We ran PBE0-D3(BJ)//ωB97X-D3(BJ) on the gas-phase conversion of SnClI to SnI2 via protonolysis by HI with release of HCl (remark: the same calculation in ωB97M-V missed its lab check on activation energies; the saddle lies below the separated products) and found that its activation enthalpy at 298 K (from separated reactants, singlet path) is -27.4 kJ/mol.
We ran ωB97M-V//ωB97X-D3(BJ) on the gas-phase conversion of VOCl3 to VOCl2I via protonolysis by HI with release of HCl (remark: this method missed its lab check on activation energies) and found that its activation enthalpy at 298 K (from separated reactants, singlet path) is 74.2 kJ/mol.
We ran PW6B95-D3(BJ)//ωB97X-D3(BJ) on the protonolysis reaction Ga(CH3)3 + (CH3)2NNH2 → Ga(CH3N(CH3)NH)(CH3)2 + CH4 in the gas phase (remark: the same calculation in ωB97M-V missed its lab check on activation energies) and found that its activation enthalpy at 298 K (from separated reactants, singlet path) is 58.7 kJ/mol.
We ran PW6B95-D3(BJ)//ωB97X-D3(BJ) on the gas-phase protolysis NiCp2 + CH3C(O)OH → Ni(CH3C(O)O)Cp + CpH (remark: the same calculation in ωB97M-V missed its lab check on activation energies) and found that its activation enthalpy at 298 K (from separated reactants, triplet path) is 76.8 kJ/mol.
We ran r2SCAN-D4//ωB97X-D3(BJ) on the gas-phase conversion of Hf(CH3O)2(NH2)2 to Hf(CH3O)(NH2)3 via protonolysis by NH3 with release of CH3OH (remark: the same calculation in ωB97M-V missed its lab check on activation energies; the saddle lies below the separated products) and found that its activation enthalpy at 298 K (from separated reactants, singlet path) is 11.6 kJ/mol.
We ran PBE0-D3(BJ)//ωB97X-D3(BJ) on the homogeneous gas reaction in which SiH2I2 and SiH(CH3)3 swap ligands to yield SiH3I and SiI(CH3)3 (remark: not checked against measurements; part of the path wasn't followed, so the barrier may be higher) and found that its activation enthalpy at 298 K (from separated reactants, singlet path) is 119.6 kJ/mol.
We ran ωB97M-V//ωB97X-D3(BJ) on the gas-phase metathesis SiH2(CH3)(N(CH3)2) + Al(CH3)3 → SiH(CH3)2(N(CH3)2) + AlH(CH3)2 (remark: not checked against measurements) and found that its activation enthalpy at 298 K (from separated reactants, singlet path) is 51.0 kJ/mol.
We ran ωB97M-V//ωB97X-D3(BJ) on the B(CH2)(CH3)2 + CH4 abstraction channel of the gas-phase B(CH3)3 + CH3 reaction (remark: this method missed its lab check on activation energies) and found that its activation enthalpy at 298 K (from separated reactants, doublet path) is 38.8 kJ/mol.
When the gas-phase abstraction Rh(EtCp)(chd) + CH3 → Rh(cyclo[C(CHCH3)CHCHCHCH])(chd) + CH4 (chd: 1,3-cyclohexadiene) is calculated with PW6B95-D3(BJ)//ωB97X-D3(BJ) (remark: the same calculation in ωB97M-V missed its lab check on activation energies), the activation enthalpy at 298 K (from separated reactants, doublet path) is 25.2 kJ/mol.
When the gas-phase silylation Ti(N(CH3)2)2Cl2 + Si2H6 → Ti(N(CH3)2)2(SiH3)Cl + SiH3Cl is calculated with PBE0-D3(BJ)//ωB97X-D3(BJ) (remark: not checked against measurements), the activation enthalpy at 298 K (from separated reactants, singlet path) is 150.8 kJ/mol.
When the gas-phase abstraction Cu(P(CH3)3)Cp + OH → Cu(P(CH2)(CH3)2)Cp + H2O is calculated with r2SCAN-D4//ωB97X-D3(BJ) (remark: the same calculation in ωB97M-V missed its lab check on activation energies; the saddle lies below the separated products), the activation enthalpy at 298 K (from separated reactants, doublet path) is -82.9 kJ/mol.
We ran ωB97M-V//ωB97X-D3(BJ) on the gas-phase conversion of WBr5 to W(NH2NH)Br4 via protonolysis by N2H4 with release of HBr (remark: this method missed its lab check on activation energies; strong spin-orbit coupling is left out) and found that its activation enthalpy at 298 K (from separated reactants, doublet path) is -27.2 kJ/mol.
We ran CCSD(T)//ωB97X-D3(BJ) on the gas-phase conversion of RuClF4 to RuCl2F3 via protonolysis by HCl with release of HF (remark: the same calculation in ωB97M-V missed its lab check on activation energies; its basis overbinds saddles with such heavy atoms, so the barrier is probably too low) and found that its activation enthalpy at 298 K (from separated reactants, quartet path) is -31.4 kJ/mol.
When the gas-phase ligand exchange SiBr4 + SiH(CH3)3 → SiHBr3 + SiBr(CH3)3 is calculated with ωB97M-V//ωB97X-D3(BJ) (remark: not checked against measurements), the activation enthalpy at 298 K (from separated reactants, singlet path) is 157.8 kJ/mol.